TiSiC₂ (R3m, #160) was studied in rSCAN, where its energy of formation equals -0.21 eV/atom.